Calculated properties

IrCo5Ni4 [No. 156]; PET-OMat-S (machine-learned potential); bulk modulus: 194 GPa
Al3GaSb2As2 [Cmm2]; DFT (PBEsol); bulk modulus: 61 GPa
CoCuAl12 [No. 65]; EAM (force field); bulk modulus: 83 GPa
VMoAs4 [No. 8]; DFT (PBEsol); bulk modulus: 145 GPa
ordered BaS0.25Se0.75 [No. 166]; PET-MAD-S 1.6 (machine-learned potential); bulk modulus: 41 GPa
Mg2La3Pt2AuIn [Amm2]; MACE-MPA-0 (machine-learned potential); bulk modulus: 68 GPa
TlAlPo2 [No. 140]; PET-MAD-S 1.6 (machine-learned potential); bulk modulus: 23 GPa
SrMg6Al2 [No. 123]; DFT (r2SCAN); bulk modulus: 41 GPa
Zr4IrPtNi2Ge8 [Cm]; MACE-MPA-0 (machine-learned potential); bulk modulus: 97 GPa
MoW2Al3O12 [No. 12]; CHGNet 0.3.0 (machine-learned potential); bulk modulus: 165 GPa
ordered Sr0.5Ca0.5ZnCl4 [No. 82]; SevenNet-0 (machine-learned potential); bulk modulus: 33 GPa
Hf2CrN3 [No. 71]; MACE-MPA-0 (machine-learned potential); bulk modulus: 217 GPa